tetragonal P42/nmc ZrO2 with Ge substituting 6.25% of the cations, polar-phase (001) in-plane lattice, ε_∥ = -1%, this phase in its lowest-energy epitaxial orientation, single quasirandom Zr30Ge2O64 supercell
functional: DFT-PBEsol
remark: not checked against measurements
smallest of the three pseudocubic lattice parameters: 4.982 Å
median of the three pseudocubic lattice parameters: 5.081 Å
longest pseudocubic axis: 5.226 Å

amorphous InGaZnO4 of low density (5.53 g/cm³), O atom (bonded to 2 In and 1 Zn; 2.87 Å from the defect) at an O vacancy holding one H (charge +1; as H on metal; the missing O was bonded to 2 In and 1 Zn; nearest metals In at 2.1 Å, In at 2.1 Å, Zn at 2.7 Å, Zn at 3.6 Å and Zn at 3.6 Å)
functional: DFT-r2SCAN
remark: such values missed their lab check; a learned potential made the glass
C_Q(¹⁷O): 4.16 MHz
asymmetry η_Q of the quadrupole coupling tensor: 0.76

the reaction CHCHCHCHCHO* + O* → CHCCHCHCHO* + OH* on Mo(110)
functional: harmonic transition-state theory on RPBE//rev-vdW-DF2
log10 of the forward rate constant in site⁻¹ s⁻¹ at 200 °C and unit coverages: -3.3
log10 of the forward rate constant in site⁻¹ s⁻¹ at 300 °C and unit coverages: -0.3
log10 of the forward rate constant in site⁻¹ s⁻¹ at 400 °C and unit coverages: 1.8
common logarithm of the rate constant of the back reaction in s⁻¹ per site, at 300 °C and unit coverages: 2.9

an O vacancy with added H near the interface of amorphous SiO2 on amorphous InGaZnO4 (model 2), 0.5 Å into the amorphous SiO2 from interface 2
functional: DFT-HSE06
remark: one site in one model; not checked against measurements
binding energy of H relative to a free H atom (positive if bound), charge state +1 before and after binding: 4.00 eV

cubic BAs [F-43m], Na migration by the interstitial mechanism, path: the lowest for long-range travel, charge +1
functional: DFT-PBEsol
remark: not checked against measurements
lowest principal value of the elastic dipole difference, saddle point minus orientation-averaged ground state (positive = expansive): -8.8 eV
middle eigenvalue of ΔP = P_saddle − ⟨P_ground state⟩, with ⟨ ⟩ the average over orientations (positive for lattice expansion): 8.6 eV
highest principal value of the activation elastic dipole tensor (saddle point minus orientation-averaged ground state, positive for expansion): 8.6 eV

beta-N4Si3, platinum at an interstitial site (Pt_i), N↑ − N↓ equivalent to 1 μB at q = -1 and 0 μB at q = -2
functional: DFT-r2SCAN
remark: one charge is never the lowest (negative U); such values missed their lab check
structural relaxation energy of the q = -1 state from the atomic positions of the q = -2 state: 0.82 eV
Huang–Rhys S of the final charge state -1 after a vertical transition at the geometry of charge state -2: 14
effective mode energy in charge state -1, one-dimensional -1/-2 configuration coordinate: 51 meV
structural relaxation energy of the q = -2 state from the atomic positions of the q = -1 state: 0.88 eV
Huang–Rhys S of the final charge state -2 after a vertical transition at the geometry of charge state -1: 14
effective mode energy in charge state -2, one-dimensional -1/-2 configuration coordinate: 55 meV

amorphous Al2O3 with 7.2 OH/nm², reaction OH* + Hacac → acac* + H2O (Hacac = acetylacetone (enol)), A = 1.11 nm² per cell
functional: rev-vdW-DF2//r2SCAN+rVV10
remark: not checked against measurements; one patch of a glass that a learned potential made; the slab has a lower form
annealed-surface reaction energy, separated reactants to separated products: -0.33 eV

Si-O bond breaking by HCl(aq) in SiO2 modeled as a Si(OH)3-OSi(OH)3 cluster, 3 extra explicit H2O, [preassociated etchant] = 1 M, associative mechanism
functional: LC-ωPBE-D3(BJ)/SMD//B3LYP-D4
remark: this method missed its lab check
effective activation Gibbs energy at 25 °C (maximum rise above the lowest preceding minimum, reactants included): 82.5 kJ mol⁻¹
log₁₀(k_TST/s⁻¹) per bond (25 °C, [preassociated etchant] = 1 M): -1.7

Hf0.5Zr0.5O2 (polar orthorhombic Pca2₁) doped with Ca on 3.12% of the cation sublattice and charge-balanced by vacancies on 1.56% of O sites, biaxially strained (-3%) (001) film, single Zr16Hf15CaO63 SQS, coherent polarization reversal by exchange of the polar and nonpolar spacer layers
functional: DFT-PBEsol
remark: the same calculation in r2SCAN+rVV10 missed its lab check; real films switch at far lower fields
ideal coercive field from the steepest point of the switching energy profile, forward: 10.2 MV/cm
intrinsic coercive field from max. dE/dP along the path, backward switching: 9.7 MV/cm

α-cristobalite SiO2(101) with 4.9 single silanols per nm², reaction O-Si(SiCl3)Cl2* + H2O + H2O → O-Si(SiCl3)Cl(OH)* + HCl + H2O (co-reactant's ligand exchange; following O-H* + Si2Cl6 → O-Si(SiCl3)Cl2* + HCl; the grafted Si is bonded to one O of the surface; SiCl3 = trichlorosilyl), 1.63 nm² cell
functional: RPBE//r2SCAN+rVV10
remark: r2SCAN+rVV10 missed its lab check on barriers
activation energy from the adsorbed state: 0.81 eV
relative energy of the transition state (zero = separated reactants): 0.27 eV
E_b,rev referenced to the adsorbed products: 0.37 eV
overall reaction barrier, maximum energy rise from any state to a subsequent state, including product desorption: 0.81 eV

a single Si adatom on bare cubic TaN(100), distorted
functional: rev-vdW-DF2
remark: the same calculation in r2SCAN+rVV10 missed its lab check on barriers; the adatom is metastable, as it's lower once it enters or rearranges the surface; it may sink or react before it hops; a soft, vacancy-free slab, unlike the real crystal
hopping diffusion barrier E_hop along the lowest-barrier direction: 1.106 eV
hopping diffusion barrier E_hop along the next-easiest direction after the easiest: 1.154 eV

WF6 on hydroxylated bixbyite In2O3(111) with 3.4 bridging OH per nm², molecularly adsorbed at 0.56 per nm²
functional: RPBE-D3//r2SCAN+rVV10
remark: not checked against measurements; at best metastable, as a reacted form is lower in r2SCAN+rVV10; a bond of the surface opens
adsorption energy E_ads (negative = exothermic): -1.03 eV

diamond cubic Si [Fd-3m], antimony-carbon pair (Sb_Si–C_Si), trigonal C_3v center, charge q = 0
functional: HSE06 at r2SCAN's lattice
average C–Si bond length (3 bonds of the defect C, 64-site supercell, single k-point): 1.956 Å

a-InZnO (In:Zn = 1:3), In atom (bonded to 6 O; 3.61 Å from the defect) at an O vacancy holding one H (charge -1; as H on metal; the missing O was bonded to 1 In and 3 Zn; nearest metals Zn at 1.5 Å, Zn at 1.7 Å, Zn at 1.8 Å, Zn at 2.6 Å and Zn at 2.9 Å)
functional: LAK on r2SCAN geometries
remark: such values missed their lab check, which had only other elements; a learned potential made the glass; metals trap two of the electrons, and in HSE06 such forms are almost never as stable as charge +1
¹¹⁵In NMR quadrupolar coupling parameter C_Q: 143 MHz

hydroxylated monoclinic HfO2(-111) slab with a terminal OH density of 2.3 nm⁻² and a bridging OH density of 2.3 nm⁻², MoO2Cl2 adsorbed, A = 1.31 nm² per cell
functional: transition-state theory on ωB97M-V//r2SCAN+rVV10
remark: not checked against measurements
Arrhenius E_des for intact molecular desorption at 250 °C: 2.30 eV
log10 of the molecular desorption rate constant in s⁻¹ at 150 °C: -8.9
log10 of the molecular desorption rate constant in s⁻¹ at 250 °C: -3.7
log10 of the molecular desorption rate constant in s⁻¹ at 350 °C: -0.1
log10 of the molecular desorption rate constant in s⁻¹ at 450 °C: 2.4

trimethylaluminum (TMA) adsorbed on clean GaAs(110), molecularly adsorbed at 0.74 per nm²
functional: RPBE-D3//r2SCAN+rVV10
remark: the same calculation in r2SCAN+rVV10 missed its lab check
ΔE_ads relative to ½ Al2(CH3)6(g): -0.53 eV